Calculated properties

formula, symmetry, functional, shear modulus (Hill average) [GPa], Young's modulus (Hill average) [GPa], elastic constant C11 [GPa], elastic constant C12 [GPa], elastic constant C13 [GPa], elastic constant C33 [GPa]
Al2 As2 B1 Sb1, I-4m2, GGA-PBEsol, 39.68, 101.4, 134.4, 30.77, 55.13, 136.9